Computed values

We ran r2SCAN on polar orthorhombic (Pca21) ZrO2 with V on 3.12% of the cation sites and N on 1.56% of the anion sites (0 GPa, one Zr31VO63N quasirandom supercell, spatially uniform +P to −P switching, tetragonal pathway) (remark: not checked against measurements) and found that its barrier height for polarization switching is 37.6 meV per formula unit, its energy of the polarization-reversed state with respect to the starting state, for a fixed dopant arrangement is 3.7 meV per formula unit and its Ps along c (ΔP/2) is 48.6 μC cm⁻².